Calculated properties

At the PET-OMat-S (machine-learned potential) level, tetragonal W2Ta3Ni (P4/mmm) shows a polycrystalline shear modulus in the Voigt-Reuss-Hill approximation of 58.25 GPa, a Hill-averaged Young's modulus of 160.5 GPa, a Poisson's ratio (Voigt–Reuss–Hill average) of 0.378, a polycrystalline longitudinal sound velocity of 4.250 km s⁻¹, an aggregate shear-wave velocity VS of 1.882 km s⁻¹ and a Debye temperature from elastic constants of 249.3 K.

At the r²SCAN+D3(BJ) level, triclinic C12H8N2S4 (P-1) shows a polycrystalline shear modulus in the Voigt-Reuss-Hill approximation of 7.87 GPa, a Hill-averaged Young's modulus of 20.35 GPa and a Poisson's ratio (Voigt–Reuss–Hill average) of 0.293.

At the PBEsol level, orthorhombic CaB2O4 (Cccm) shows a polycrystalline shear modulus in the Voigt-Reuss-Hill approximation of 72.67 GPa, a Hill-averaged Young's modulus of 179.7 GPa, a Poisson's ratio (Voigt–Reuss–Hill average) of 0.237, a polycrystalline longitudinal sound velocity of 8.222 km s⁻¹ and an aggregate shear-wave velocity VS of 4.829 km s⁻¹.

At the PET-OMat-S (machine-learned potential) level, rhombohedral Co3Ga2Sn2 (R-3m) shows a polycrystalline shear modulus in the Voigt-Reuss-Hill approximation of 48.83 GPa, a Hill-averaged Young's modulus of 129.5 GPa, an elastic constant C11 of 192.0 GPa, an elastic constant C12 of 111.4 GPa, an elastic constant C13 of 77.53 GPa and an elastic constant C33 of 201.5 GPa.

At the PBEsol level, monoclinic Cs4MgCdPb2 (C2/m) shows a polycrystalline shear modulus in the Voigt-Reuss-Hill approximation of 4.86 GPa, a Hill-averaged Young's modulus of 12.70 GPa, a Poisson's ratio (Voigt–Reuss–Hill average) of 0.307, a polycrystalline longitudinal sound velocity of 1.886 km s⁻¹ and an aggregate shear-wave velocity VS of 0.996 km s⁻¹.

According to EAM (force field), CoAg5Al (I4mm) has a polycrystalline shear modulus in the Voigt-Reuss-Hill approximation of 36.54 GPa, a Hill-averaged Young's modulus of 98.81 GPa, an elastic constant C11 of 177.8 GPa, an elastic constant C12 of 67.31 GPa, an elastic constant C13 of 96.44 GPa and an elastic constant C33 of 128.8 GPa.

According to PET-OMat-S (machine-learned potential), hexagonal Mg3Y3Au2Cu (P-62m) has a polycrystalline shear modulus in the Voigt-Reuss-Hill approximation of 22.64 GPa, a Hill-averaged Young's modulus of 60.63 GPa, an elastic constant C11 of 87.31 GPa, an elastic constant C12 of 48.22 GPa, an elastic constant C13 of 53.84 GPa and an elastic constant C33 of 78.49 GPa.

At the PBEsol level, monoclinic NaLiMnS2 (Cm) shows a polycrystalline shear modulus in the Voigt-Reuss-Hill approximation of 22.93 GPa, a Hill-averaged Young's modulus of 57.85 GPa, a largest local magnetic moment (spin contribution) of 3.929 μB, a Poisson's ratio (Voigt–Reuss–Hill average) of 0.261, a polycrystalline longitudinal sound velocity of 5.093 km s⁻¹ and an aggregate shear-wave velocity VS of 2.895 km s⁻¹.